| Formula | Symmetry | System | Theory | Result |
|---|---|---|---|---|
| monoclinic Fe₃La₂Si₆Y | C2/m, no. 12 | +2.25% shear strain between [100] and [010] | DFT (r2SCAN) | minimum optical phonon frequency ω_min at the Γ point (imaginary modes negative) 103.2 cm-1 |
| tetragonal CaIrMnSi₂ | I-4m2, no. 119 | - | MACE-MPA-0 (machine-learned potential) | minimum optical phonon frequency ω_min at the Γ point (imaginary modes negative) 133.5 cm-1 |
| trigonal Al₃Ga₃S₃Se₂Te | P31m, no. 157 | +2% biaxial strain in the (0001) plane, other dimensions held | PET-OMat-S+D3(BJ) (machine-learned potential) | minimum optical phonon frequency ω_min at the Γ point (imaginary modes negative) 63.16 cm-1 |
| Hf2CSi | P63/mmc | - | DFT (r2SCAN) | minimum optical phonon frequency ω_min at the Γ point (imaginary modes negative) 64.47 cm-1 |
| trigonal HgMgS₂ | P3m1, no. 156 | +2.25% uniaxial strain along [1-100], other dimensions held | DFT (r2SCAN) | minimum optical phonon frequency ω_min at the Γ point (imaginary modes negative) 22.69 cm-1 |
| tetragonal Cu₂HgPbTe₄ | I-42m, no. 121 | - | DFT (r2SCAN) | minimum optical phonon frequency ω_min at the Γ point (imaginary modes negative) 36.13 cm-1 |
| orthorhombic CuP₃Si₂ | Imm2, no. 44 | - | PET-OMAD-S (machine-learned potential) | minimum optical phonon frequency ω_min at the Γ point (imaginary modes negative) 102.8 cm-1; lattice thermal conductivity at 300 K, averaged over x, y and z 23.61 W m-1 K-1; isotropic average of the lattice thermal conductivity tensor at 300 K in the absence of isotopic disorder 23.93 W m-1 K-1 |
| LaAlSeS | Pm | - | DFT-PBEsol | minimum optical phonon frequency ω_min at the Γ point (imaginary modes negative) 114.2 cm-1 |